{"compound": "scandium tantalate (ScTaO₄)", "space_group": "P2₁, #4", "system": "strained +3% in shear between [100] and [010]", "method": "DFT-LDA", "calculated smallest valence-to-conduction band gap at the same k-point [eV]": 3.111}
{"compound": "BaSe₂O", "space_group": "P4̄2₁m, #113", "method": "M06-SX", "calculated smallest valence-to-conduction band gap at the same k-point [eV]": 1.500}